[r2SCAN] BaMg2InGa in I4mm, No. 107: Ga 4s orbital occupancy per atom = 1.5, band center ε_4s − E_F of occupied Ga states = -5.97 eV, Ga 4p orbital occupancy per atom = 3.3, band center ε_4p − E_F of occupied Ga states = -1.48 eV